First-principles data

## neodymium manganese oxide (Nd7Mn9O28) (Pm, No. 6), temperature: 300
Boltzmann equation in r²SCAN+U results
remark: without scattering by spins
average lattice thermal conductivity at 300 K (r2SCAN+U): 2.25 W m-1 K-1
κ_lat along the lowest-conductivity axis (T = 300 K, BTE, r²SCAN+U): 1.99 W m-1 K-1
ratio of maximum to minimum directional lattice thermal conductivity at 300 K from the Boltzmann transport equation with r2SCAN+U: 1.34